compound & symmetry & theory & net moment [μB/atom] \\
\hline
Ta$_{2}$VFe$_{5}$B$_{2}$ & P4/mbm & r²SCAN & 0.0 \\
CsKPaF$_{6}$ & P-31c & r²SCAN & 0.1 \\